Calculated properties

| Formula | Symmetry | Case | Functional | Lowest optical phonon at the zone centre (negative if imaginary) [cm⁻¹] |
|---|---|---|---|---|
| half-Heusler TiPtGe | F-43m | +1% biaxial strain in the (111) plane, other dimensions held | DFT (PBEsol) | 189.8 |
| V2WN3 | P-62c | - | PET-OMAD-S (machine-learned potential) | 195.5 |